Calculations on an O atom (neighbours Ga at 1.88 Å (which has 4 O), Zn at 2.02 Å (3 O), Zn at 2.06 Å (5 O), In at 2.34 Å (3 O); 2.62 Å from the defect) at an O vacancy (charge 0; the missing O was bonded to 1 In, 1 Ga and 1 Zn; nearest metals In at 1.6 Å, Ga at 1.6 Å, Zn at 2.7 Å, Zn at 3.1 Å and Ga at 3.4 Å) in InGaZnO4 with an amorphous structure (1 eV broadening, energy scale calibrated to ZnO's measured peak) with r2SCAN with a full core hole (remark: such values missed their lab check; a learned potential made the glass) yield a photon energy at which the O K-edge absorption cross section first reaches 0.25 Mb of 532.41 eV, a center of mass of the O K-edge XAS spectrum between 528 and 548 eV of 538.36 eV, an O K-edge XANES peak energy (peak 1 of 2) of 534.0 eV and an O K-edge NEXAFS peak energy (2nd peak out of 2) of 539.5 eV.
With r2SCAN with a full core hole, we obtain for an O atom (neighbours Zn at 1.96 Å (which has 4 O), Zn at 1.98 Å (4 O), In at 2.06 Å (5 O), Zn at 2.34 Å (5 O)) in amorphous In-Zn oxide (In:Zn = 1:3) (defect-free, quenched sample 4, 1 eV broadening, energy scale calibrated to ZnO's measured peak) (remark: such values missed their lab check; a learned potential made the glass) a photon energy at which the O K-edge absorption cross section first reaches 0.25 Mb of 531.67 eV, a center of mass of the O K-edge XAS spectrum between 528 and 548 eV of 538.32 eV, an O K-edge XANES peak energy (peak 1 of 3) of 534.9 eV, an O K-edge NEXAFS peak energy (2nd peak out of 3) of 538.9 eV and an oxygen K-edge NEXAFS peak position (3rd peak out of 3) of 543.4 eV.